Simulation summary

formula & space group & case & functional & remark & result \\
\hline
ordered Sc₀.₈Al₀.₂N(110) & I4/mmm & d_slab = 8.9 Å & LDA & doubtful: it includes the strain energy of another functional's geometry & surface energy per unit area 1.5 J m-2 \\
CaMg₃Se₄ & Pm3̄m & - & r²SCAN & - & transverse sound velocity vt of the polycrystalline aggregate 3.240 km/s; Debye characteristic temperature from elastic data 380.6 K \\
PbSe₂Sn & R3̄m & neutral lead antisite on the tin site (Pb_{Sn}), 28-atom supercell, elemental reference states & PET-MAD-S 1.6 (machine-learned potential) & - & defect formation enthalpy ΔHf -0.5 eV \\
SiZr₂(100) & I4/mcm & d_slab = 13.1 Å & GGA-PBEsol & - & surface energy per unit area 2.7 J m-2 \\